Calculated properties

With DFT (PBEsol), we obtain for EuOBr [P4/nmm] a calculated energy gap of 0.00 eV.
Calculations on a thin (001)-oriented layer of Sr5Sn2 (about 8 Å thick, with In for the outermost Sn) with DFT-LDA yield a calculated energy gap of 0.00 eV.
Calculations on the (001) RuRh4 surface [I4/m, No. 87] (3.8 Å film) with HSE06 hybrid DFT yield a calculated energy gap of 0.00 eV.
With HSE06 hybrid DFT, we obtain for the (100) MgMnSi surface [P4/nmm, No. 129] (3.8 Å film) a calculated energy gap of 0.00 eV.
With HSE06 hybrid DFT, we obtain for the (100) MgZr2Sn surface [I4/mmm, No. 139] (6.5 Å film) a calculated energy gap of 0.00 eV.
With HSE06 hybrid DFT, we obtain for the (110) Sr3Pt4Ge2 surface [C2/m, No. 12] (7.9 Å film) a calculated energy gap of 0.00 eV.
Calculations on Hg3Zn3Se4Te2 [Cm, No. 8] with HSE06 hybrid DFT yield a calculated energy gap of 0.79 eV.
With HSE06 hybrid DFT, we obtain for the (10-10) CdZn2S3 surface [P31m, No. 157] (5.8 Å film) a calculated energy gap of 3.34 eV.
With HSE06 hybrid DFT, we obtain for CdO [Pm-3n] a calculated energy gap of 1.55 eV. As measured, CdO (Fm-3m) has an optical gap of 2.5 eV.
Calculations on a thin (0001)-oriented layer of MgGa2 (about 10 Å thick, with Al for the outermost Ga) with DFT-LDA yield a calculated energy gap of 0.00 eV.
Calculations on a thin (001)-oriented layer of BaCaSn (about 10 Å thick) with HISS yield a calculated energy gap of 0.68 eV.
With HISS, we obtain for the (311) surface of TaW [Fd-3m] (7.7 Å film) a calculated energy gap of 0.00 eV.
Calculations on the (11-20) TlCdInBr6 surface [P312, No. 149] (7.0 Å film) with HISS yield a calculated energy gap of 4.49 eV.
Calculations on MnGeCl4 [C2/m, No. 12] with HSE06 hybrid DFT yield a calculated energy gap of 3.98 eV.
Calculations on BaPdZnAl [R3m] with HSE06 hybrid DFT yield a calculated energy gap of 0.00 eV.
With r2SCAN+SOC, we obtain for the (110) CaYPt2 surface [P4/mmm, No. 123] (4.9 Å film) a calculated energy gap of 0.00 eV.